| compound | system | functional | remark | result |
|---|---|---|---|---|
| a-Ga2O3 | Ga atom (bonded to 5 O; 3.56 Å from the defect) at interstitial H (charge -1; as a hydroxyl; nearest metals Ga at 2.4 Å, Ga at 2.7 Å, Ga at 3.6 Å, Ga at 3.7 Å and Ga at 3.7 Å) | LAK on r²SCAN geometries | such values missed their lab check; a learned potential made the glass; metals trap two of the electrons, and in HSE06 such forms are almost never as stable as charge +1 | nuclear quadrupole coupling constant C_Q of ⁷¹Ga -9.6 MHz |
| a-InGaZnO4 | Ga atom (bonded to 4 O; 3.90 Å from the defect) at an O vacancy holding one H (charge +1; as H on metal; the missing O was bonded to 2 Ga and 1 Zn; nearest metals Ga at 1.8 Å, Zn at 1.8 Å, Ga at 2.9 Å, Zn at 3.8 Å and Ga at 3.9 Å) | LAK on r²SCAN geometries | such values missed their lab check; a learned potential made the glass | nuclear quadrupole coupling constant C_Q of ⁷¹Ga -8.6 MHz |
| amorphous ternary oxide containing gallium and zinc in a mole ratio of 5 to 1 | Ga atom (bonded to 4 O; to 5 O without the defect; 3.23 Å from the defect) at an O vacancy (charge +2; the missing O was bonded to 3 Ga and 1 Zn; nearest metals Ga at 1.9 Å, Zn at 2.4 Å, Ga at 2.4 Å, Ga at 2.5 Å and Ga at 3.2 Å) | DFT-r2SCAN | such values missed their lab check; a learned potential made the glass | nuclear quadrupole coupling constant C_Q of ⁷¹Ga -18.8 MHz; quadrupole asymmetry parameter η 0.65 |
| amorphous ternary oxide containing indium and gallium in a mole ratio of 3 to 1 | Ga atom (bonded to 5 O; 3.90 Å from the defect) at an O vacancy (charge +2; the missing O was bonded to 3 In; nearest metals In at 2.3 Å, In at 2.4 Å, In at 2.5 Å, In at 2.8 Å and Ga at 3.7 Å) | DFT-r2SCAN | such values missed their lab check; a learned potential made the glass; the sign means little, as η is near 1 | nuclear quadrupole coupling constant C_Q of ⁷¹Ga 27.7 MHz; quadrupole asymmetry parameter η 0.97 |
| amorphous In-Ga-Zn-O (In:Ga:Zn = 1:3:2) | Ga atom (bonded to 4 O; 3.81 Å from the defect) at an O vacancy (charge 0; the missing O was bonded to 1 In and 2 Ga; nearest metals Ga at 1.5 Å, Ga at 1.6 Å, In at 2.7 Å, Zn at 3.3 Å and In at 3.5 Å) | DFT-r2SCAN | such values missed their lab check; a learned potential made the glass | nuclear quadrupole coupling constant C_Q of ⁷¹Ga 15.2 MHz; quadrupole asymmetry parameter η 0.42 |
| amorphous In-Ga-Zn-O (In:Ga:Zn = 2:1:1) | Ga atom (bonded to 4 O at 1.82 to 1.97 Å), defect-free, quenched sample 7 | HSE06 on r²SCAN geometries | such values missed their lab check; a learned potential made the glass; the sign means little, as η is near 1 | nuclear quadrupole coupling constant C_Q of ⁷¹Ga -21.7 MHz |
| amorphous In-Ga-Zn oxide (In:Ga:Zn = 1:3:6) | Ga atom (bonded to 4 O at 1.81 to 1.95 Å), defect-free, quenched sample 4 | LAK on r²SCAN geometries | such values missed their lab check; a learned potential made the glass | nuclear quadrupole coupling constant C_Q of ⁷¹Ga 24.7 MHz |